Crystal; Space group; Theory; Result
MoNb4S10; R3m; r²SCAN+rVV10; "N_4d(EF) of Nb in states/(eV·Nb atom) 1.21; N_4d(EF) of Mo in states/(eV·Mo atom) 0.11; N_3p(EF) of S in states/(eV·S atom) 0.13"
Co4ScP2; P4_2/mnm; r2SCAN; "N_3d(EF) of Sc in states/(eV·Sc atom) 0.31; N_3d(EF) of Co in states/(eV·Co atom) 0.55; N_3p(EF) of P in states/(eV·P atom) 0.17"
In5RuZr; P4/mmm; r2SCAN; "N_4d(EF) of Zr in states/(eV·Zr atom) 0.73; N_4d(EF) of Ru in states/(eV·Ru atom) 0.76; N_5s(EF) of In in states/(eV·In atom) 0.029; N_5p(EF) of In in states/(eV·In atom) 0.20"
Sn3Pd12As; P4/mmm; r2SCAN; "N_4d(EF) of Pd in states/(eV·Pd atom) 0.17; N_5s(EF) of Sn in states/(eV·Sn atom) 0.015; N_5p(EF) of Sn in states/(eV·Sn atom) 0.14; N_4s(EF) of As in states/(eV·As atom) 0.040; N_4p(EF) of As in states/(eV·As atom) 0.66"
PtCoHfMg; F-43m; r2SCAN; "N_5d(EF) of Hf in states/(eV·Hf atom) 0.48; N_3d(EF) of Co in states/(eV·Co atom) 0.18; N_5d(EF) of Pt in states/(eV·Pt atom) 0.13"
AgTi2; I4/mmm; r2SCAN; "N_3d(EF) of Ti in states/(eV·Ti atom) 0.61; N_4d(EF) of Ag in states/(eV·Ag atom) 0.036"
InAg6Sb; Pmm2; r2SCAN; "N_4d(EF) of Ag in states/(eV·Ag atom) 0.048; N_5s(EF) of In in states/(eV·In atom) 0.083; N_5p(EF) of In in states/(eV·In atom) 0.58; N_5s(EF) of Sb in states/(eV·Sb atom) 0.045; N_5p(EF) of Sb in states/(eV·Sb atom) 0.52"
ZnAu6Cu2; C2/m; r2SCAN; "N_3d(EF) of Cu in states/(eV·Cu atom) 0.10; N_5d(EF) of Au in states/(eV·Au atom) 0.069; N_3d(EF) of Zn in states/(eV·Zn atom) 0.005"
Ga9Pt4Y11; Cmmm; r2SCAN; "N_4d(EF) of Y in states/(eV·Y atom) 0.61; N_5d(EF) of Pt in states/(eV·Pt atom) 0.14; N_4s(EF) of Ga in states/(eV·Ga atom) 0.032; N_4p(EF) of Ga in states/(eV·Ga atom) 0.32"
VMnS3; P2_1/m; r2SCAN; "N_3d(EF) of Mn in states/(eV·Mn atom) 0.36; N_3d(EF) of V in states/(eV·V atom) 0.55; N_3p(EF) of S in states/(eV·S atom) 0.23"
ZnFe4W; F-43m; r2SCAN; "N_5d(EF) of W in states/(eV·W atom) 0.60; N_3d(EF) of Fe in states/(eV·Fe atom) 0.55; N_3d(EF) of Zn in states/(eV·Zn atom) 0.014"
Cu2Hf3Sc; P4mm; r2SCAN; "N_3d(EF) of Sc in states/(eV·Sc atom) 1.06; N_5d(EF) of Hf in states/(eV·Hf atom) 0.87; N_3d(EF) of Cu in states/(eV·Cu atom) 0.083"